Simulation summary

## HfVSb (I4/mmm), +1% biaxial strain in the (110) plane
HSE results
density of states within about 0.2 eV of the Fermi level: 0.380 states/eV per atom
energy relative to the unstrained cell: 4.132 meV/atom
mean in-plane stress, positive in tension: 3.406 GPa

## Al₅Ga₃P₆Sb₂ (Cm, no. 8)
PET-OMAD-S (machine-learned potential) results
elastic Debye temperature: 372.9 K